First-principles data

the splitting of Al(C2H5)F* into AlF* and C2H5* on the Al3Ta(110) surface with aluminum as the outermost layer was studied in rev-vdW-DF2 (remark: this method puts whole depositions too far uphill), where its reaction energy with each species adsorbed separately equals 0.78 eV.